Calculated properties

formula; symmetry; system; functional; true stress in tension at 26.2% strain [GPa]
AlN (aluminum nitride); P6_3mc, #186; WZ, [2-1-13] tension, other σij = 0; r²SCAN; 46.7